With PW91, we obtain for nitrogen replacing oxygen (site 3 of 4) in monoclinic ordered Sn0.5Si0.5O2 (Pc) (6.25% N) a M_tot per cell of 1 μ_B and a maximum site-projected spin moment of 0.310 μ_B.